r²SCAN+rVV10 predicts that a single Co adatom on θ-TaN(0001), with a full layer of NH in the places of the next N (remark: this method missed its lab check on barriers; the search for paths was incomplete; the program warned about an electronic state; the slab's magnetism may be an artefact; an idealized termination) has a hopping diffusion barrier in the easiest direction of 1.062 eV. RPBE//rev-vdW-DF2 predicts that Rh(acac)3* + O* → Rh(acac)2* + CH₃C(O)₂CHC(CH₃)O* on Rh(100) (acac: acetylacetonate) (remark: this method puts whole depositions too far uphill) has a reaction energy (each species adsorbed separately) of -0.04 eV. r²SCAN+rVV10//rev-vdW-DF2 predicts that the decomposition of surface-bound RuF₅ to surface-bound RuF₄ and F on Al-terminated RuAl(100) bearing an F precoverage of 11.2 per nm² (supercell area of 1.07 nm²) (remark: the same calculation in rev-vdW-DF2 missed its lab check on clean surfaces' barriers; the surface itself rearranges; the layer rearranges into a higher form than its reference, and a lower one may exist; any barrier to entering the layer is left out) has an energy of the transition state relative to the gas-phase reactant of -5.33 eV. B3LYP-D4/C-PCM with no outer waters predicts that [Ce(C₆H₅O₃)(H₂O)₆]²⁺ dissolved in water (dodecahedral, doublet, ligand bound by 1 carbonyl O and 1 phenolic O; ligand, in any protonation state: maltolate) has a bond length from Ce to the ligand's phenolic O of 2.355 Å, a bond length from Ce to the ligand's carbonyl O of 2.487 Å, a shortest bond length from Ce to water of 2.580 Å and a longest bond length from Ce to water of 2.644 Å. LAK on r²SCAN geometries gives InGaZnO₄ (space group R3m) doped with 1.4×10²¹ cm⁻³ Ce on 11.1% of the In sites (Ga and Zn ordered into separate layers, periodic impurities in the neutral charge state, lattice vectors from r2SCAN before doping, SOC off) (remark: the same calculation in HSE06 missed its lab check; dopant states pin the Fermi level, so the carrier count is an estimate) a theoretical change in the band gap on doping (between the host-like band edges) of 0.157 eV. HSE06-D3(BJ) on r²SCAN+rVV10 geometries gives a parallel bilayer of CdI2-type ZnBr2 on SnS2 in AbC CaB stacking (atomic planes listed from the bottom, A/B/C for anions, layers strained to share one in-plane unit cell) (remark: not checked against measurements) an electrostatic potential step (vacuum above minus below) of 12.4 mV. rev-vdW-DF2 gives the band of the bend of OH bonded to two Hf (the 5th highest in wavenumber of 6 such; one mode per cell) at the reacting site after the step O-H* + TaCl5 → O-TaCl4* + HCl on hydroxylated monoclinic HfO2(-111), with 2.3 terminal OH and 2.3 bridging OH per nm² (1.3 nm² cell) (remark: not checked against measurements; the product may have lower forms; less sure, as it couples to atoms that were held) an infrared intensity (per cell, field normal to the surface) of 49 km/mol. HSE06 predicts that Be on Ga's site next to Hf on Ga's site in β-Ga2O3 (C2/m) (in its lowest form at each charge) (remark: the supercell may bias an open shell's anisotropy; not checked against measurements) has a change in formation energy at a hydrostatic volume change of -1.5% (charge +1, Fermi level at the valence band top) of 22 meV, a change in formation energy at a hydrostatic volume change of +1.5% (charge +1, Fermi level at the valence band top) of -25 meV, a change in formation energy at -2% biaxial strain in the (001) plane (charge +1, Fermi level at the valence band top) of -17 meV, a change in formation energy at +2% biaxial strain in the (001) plane (charge +1, Fermi level at the valence band top) of 98 meV, a change in formation energy at -1% strain under uniaxial stress along [100] (charge +1, Fermi level at the valence band top) of -4 meV and a change in formation energy at +1% strain under uniaxial stress along [100] (charge +1, Fermi level at the valence band top) of 6 meV. RPBE on r²SCAN geometries predicts that one impact of a neutral 25 eV Ar atom on initially bare TiN(100), after 5.6 exchanges per nm² of N for O (incidence along the surface normal, lateral distance 1.02 Å to an O at the top and 1.35 Å to a Ti 0.2 Å below the top, slab temperature 0 K) (remark: not checked against measurements; one trajectory, not a mean) has a lasting energy change (of the relaxed slab and whatever left it, at rest, over the untouched slab and the free projectile) of 1.42 eV. PBEsol gives the band of the Hf-Cl stretch of Cl bonded to Hf (one mode per cell) at the reacting site after the step Zn-O-H* + HfCl4 → Zn-O-HfCl3* + HCl (earlier: ZnMe2 binds at O-H and loses Me as CH4, then H2O replaces the grafted group's Me with OH, releasing CH4) on α-cristobalite SiO2(101) with 4.9 single silanols per nm² (1.6 nm² cell) (remark: not checked against measurements; the product may have lower forms; less sure, as it couples to atoms that were held; rough, from few k-points) an infrared intensity (per cell, summed over both in-plane directions) of 130 km/mol. ωB97M-V/SMD//B3LYP-D4 with 12 explicit outer waters gives the aqueous equilibrium [Fe(H2O)6]³⁺ + C6H18N4 ⇌ [Fe(C6H19N4)(OH)(H2O)2]³⁺ + 3 H2O (ligand, in any protonation state: triethylenetetramine) (remark: this method missed its lab check; the method's mean absolute error on like measurements is 2.5 log units) a log10 of the binding constant at 25 °C of 21.0 and a standard Gibbs energy of reaction at 25 °C of -120.1 kJ/mol. optB88-vdW on rev-vdW-DF2 geometries gives an ordered monolayer of the carboxylic acid C11H5F17O2 (R-COOH → RCOO* + H*, R = 1H,1H,2H,2H-perfluorodecyl, H* on a surface anion) on bare tetragonal SrTiO3(001), SrO-ended (2.2 molecules per nm², 2 per cell) (remark: not checked against measurements) a reaction energy per molecule (from the uncoated surface and the gas, negative if favourable) of -3.54 eV. r²SCAN+rVV10 predicts that a W atom (in C8H20N3W; bonded to 3 N, and to N of the surface) of the adsorbed product of the step N-W(NtBu)2(NMe2)* + NH3 → N-W(NtBu)2(NH2)* + HNMe2 (earlier: W(NtBu)2(NMe2)2 binds at N-H and loses NMe2 as HNMe2) on β-Si₃N₄ (0001) with surface densities of 6.0 nm⁻² for NH₂ and 6.0 nm⁻² for NH (surface concentration Γ = 0.67 nm⁻²) (remark: the product may have lower forms) has a shortest bond length W-N of 1.75 Å, a longest bond length W-N of 1.96 Å, a bond length W-N (to the surface) of 1.96 Å and a height above the adsorbate-free surface's top heavy atom of 1.9 Å. r²SCAN+rVV10 predicts that a Ru monomer at a close-packed step on Nb(110) (remark: this method missed its lab check on metal adatoms; the adatom is metastable, as it's lower once it enters or rearranges the surface; the slab's magnetism may be an artefact) has an adsorption energy at the step's foot, from the free atom (negative if bound) of -6.892 eV. r²SCAN predicts that an O atom (bonded to 2 Ga and 1 Zn at 1.83 to 1.99 Å) in amorphous In-Ga-Zn-O (In:Ga:Zn = 2:3:1) (pristine, quenched model 4) (remark: such values missed their lab check; a learned potential made the glass) has a quadrupole coupling C_Q of ¹⁷O of 5.77 MHz and a field-gradient asymmetry η of 0.50. r²SCAN with half a core hole predicts that the O atom (of those within 4 Å) whose 1s level changes most at an O vacancy (charge 0) in non-crystalline In-Ga oxide of metal composition In:Ga = 1:5 (remark: such values missed their lab check; a learned potential made the glass; some sites include a lasting rearrangement of the glass) has an onset of the O K-edge absorption (where the cross-section reaches 0.25 Mb, with 1 eV broadening, calibrated to ZnO's measured peak, mean over the 11 sites where it's bonded to 1 In and 2 Ga) of 532.00 eV, a centroid of the O K-edge absorption (over 528 to 548 eV, with 1 eV broadening, calibrated to ZnO's measured peak, mean over 32 sites) of 539.08 eV, a centroid of the O K-edge absorption (over 528 to 548 eV, with 1 eV broadening, calibrated to ZnO's measured peak, lowest of 32 sites) of 538.37 eV, a centroid of the O K-edge absorption (over 528 to 548 eV, with 1 eV broadening, calibrated to ZnO's measured peak, highest of 32 sites) of 539.63 eV, a scatter (1σ) of the centroid of the O K-edge absorption (over 32 sites) of 0.28 eV and a centroid of the O K-edge absorption (over 528 to 548 eV, with 1 eV broadening, calibrated to ZnO's measured peak, mean over the 4 sites where it's bonded to 2 Ga) of 539.05 eV. HSE06 gives a V_O–2H complex near the SiO₂/GaN(11̄00) interface (0.7 Å from interface 1 on the amorphous SiO₂ side) (remark: one site in one model; a metastable level; this method missed its lab check) a transition level above valence band of GaN (+1/0) of 1.88 eV. HSE06 on r²SCAN geometries gives an In atom (bonded to 5 O; to 6 O without the defect; 3.71 Å from the defect) at interstitial H (charge -1; as H on metal; nearest metals Ga at 1.6 Å, In at 2.3 Å, In at 2.9 Å, In at 3.5 Å and In at 3.6 Å) in amorphous In-Ga oxide (In:Ga = 2:1) (remark: such values missed their lab check, which had only other elements; a learned potential made the glass; usually not the lowest form at this charge; includes a lasting rearrangement of the glass) a quadrupole coupling C_Q of ¹¹⁵In of 503 MHz. HISS gives As on Ga's site with added H near the interface of Al2O3 on As-terminated In0.5Ga0.5As(001) (depth 2.3 Å in the In₀.₅Ga₀.₅As, upper As-terminated (001) face against Al₂O₃, interface 1) (remark: one site in one model; not checked against measurements) a passivation reaction energy (negative if exothermic) exchanging atoms with H2 molecules (Fermi level at mid-gap of In0.5Ga0.5As) of -0.31 eV. rev-vdW-DF2 gives subsurface H interstitial in Al-terminated γ-TiAl(110) (indices of the four-atom cell, the most weakly bound atom of an adsorbed layer of 10.2 H atoms/nm² (7 per cell), with the others left on the surface, most stable site 2.15 to 5 Å deep) a vibrational frequency of H in the fixed host (lowest of three modes) of 272 cm⁻¹, a vibrational frequency of H in the fixed host (middle of three modes) of 1110 cm⁻¹ and a vibrational frequency of H in the fixed host (highest of three modes) of 1123 cm⁻¹. TASK predicts that Ga-site Sn with added H close to the a-Al₂O₃/a-InGaZnO₄ interface (2.5 Å from interface 2 on the amorphous InGaZnO₄ side) (remark: one site in one model; shallow levels aren't counted; includes a wider rearrangement of the stack) has a stable charge with the Fermi level at the VBM of amorphous InGaZnO4 of 2 e and a stable charge with the Fermi level at the CBM of amorphous InGaZnO4 of 0.00 e. r²SCAN predicts that an In atom (bonded to 6 O; 2.75 Å from the defect) at interstitial H (charge +1; as a hydroxyl; nearest metals In at 2.4 Å, In at 2.7 Å, In at 2.8 Å, In at 2.9 Å and In at 3.7 Å) in In₂O₃ in the amorphous phase (remark: not checked against measurements; a learned potential made the glass; without the cell's charged background, about 0.2 eV higher per unit of positive charge; with the core hole its sign may differ) has an initial-state In 1s binding-energy shift (relative to its element's mean in the defect-free film) of -0.31 eV and an initial-state In 1s binding-energy shift (relative to the same atom without the defect) of 0.26 eV. G0W0@ωB97X-D3(BJ)//ωB97X-D3(BJ) predicts that gaseous WF3Cl3 (name: trichlorotrifluorotungsten) (remark: not checked against measurements) has a binding energy of occupied level 7 (counted from the highest, with levels of like energy grouped) of 14.2 eV, a binding energy of occupied level 8 (counted from the highest, with levels of like energy grouped) of 15.2 eV, a binding energy of occupied level 9 (counted from the highest, with levels of like energy grouped) of 15.8 eV, a binding energy of occupied level 10 (counted from the highest, with levels of like energy grouped) of 16.0 eV, a binding energy of occupied level 11 (counted from the highest, with levels of like energy grouped) of 16.2 eV and a binding energy of occupied level 12 (counted from the highest, with levels of like energy grouped) of 16.7 eV. HSE06 gives rhodium replacing hafnium (Rh_Hf) in ordered Hf₀.₅Zr₀.₅O₂ (Pc, #7) (N↑ − N↓ equivalent to 1 μB at q = 0 and 0 μB at q = -1) (remark: the host also self-traps holes; such values missed their lab check) an emission width at 0 K (hole capture at charge -1) of 0.50 eV.